When a (110) slab of Cd₂OS [No. 122] (3.9 Å thick film) is calculated with HSE06 hybrid DFT, the mean distance to the nearest neighbour is 2.213 Å, the distance between the film's outermost nuclei is 2.876 Å and the shortest distance between two atoms is 2.140 Å. We ran DFT (PBEsol) on a (100) slab of CaMgSb [No. 139] (4.4 Å thick film) and found that its surface energy is 0.78 J/m2. We ran DFT (PBEsol) on Y₅InAl₂ [No. 69] and found that its density of states within about 0.4 eV of the Fermi level is 1.151 states/eV per atom. We ran GW (G₀W₀@r2SCAN) on the (001) surface of LaBrI2 [P21/m] (15.0 Å film) and found that its calculated band gap is 5.46 eV. We ran r2SCAN meta-GGA on Y₄Ge₇ [No. 4] and found that its lattice constant a is 5.864 Å, its lattice constant b is 11.77 Å and its lattice constant c is 7.406 Å. We ran MACE-MPA-0 (machine-learned potential) on CaNiRuGe2 [I-4m2] and found that its formation energy is -0.55 eV/atom. When a (010) slab of Ag₅F₆ [No. 12] (14.6 Å thick film) is calculated with HISS, the calculated band gap is 0.00 eV. We ran r2SCAN meta-GGA on Ga₇NiSb₈ [No. 42] (short dopant–dopant distance) (remark: doubtful) and found that its interaction energy of the pair (negative for attraction) is 0.031 eV. We ran N12 on the (100) surface of Ca4Zn3In [I4/mmm] (7.8 Å film) and found that its calculated band gap is 0.00 eV. When SrTeSe [No. 9] is calculated with DFT (PBEsol), the energy of mixing from SrSe2 and SrTe2 in the C2/c structure is 19.62 meV/atom. We ran DFT-LDA on Ba₆Zn₂HgIn₃ [No. 71] (remark: doubtful: it includes the strain energy of another functional's geometry) and found that its formation energy is -0.35 eV/atom. We ran DFT (PBEsol) on a (100) film of Fe4Pd4Ni5 (about 9 Å thick (on the ordered crystal's own axes), with Co for the outermost Fe) and found that its mean distance to the nearest neighbour is 2.430 Å, its height between the outermost atoms is 8.335 Å and its distance from a replaced site to the nearest atom of the rest of the film is 2.316 Å. When a (112̄0) slab of WTi₂SiC₄ [No. 156] (4.8 Å thick film) is calculated with r2SCAN+rVV10+SOC, the electron affinity is 3.84 eV. When Hf₂TiRu₄Al [No. 47] is calculated with WC, the density of states within about 0.4 eV of the Fermi level is 0.375 states/eV per atom. When Sc substituting for Ti in Zr2TiGa2 [C2/m] (1 in 7) is calculated with N12, the density of states within about 0.4 eV of the Fermi level is 0.945 states/eV per atom. We ran SevenNet-0 (machine-learned potential) on V₁₁Ir [No. 71] and found that its volume is 13.5 Å³/atom.